DFT results

monoclinic YInBr₆ [#5] | LDA (VWN) (remark: doubtful: it includes the strain energy of another functional's geometry) | formation energy referenced to the C2/m phases of InBr₃ and YBr₃: 14.65 meV atom⁻¹